Calculated properties

- Si2H6 adsorbed on monolayer MoS2 (freestanding), non-dissociative adsorption, θ = 0.72 nm⁻²: r2SCAN+rVV10 shortest nonbonded Si···S distance between adsorbate Si and surface S 3.66 Å, largest Si-Si bond length change upon adsorption 0.013 Å, largest Δr(Si–H) upon adsorption 0.001 Å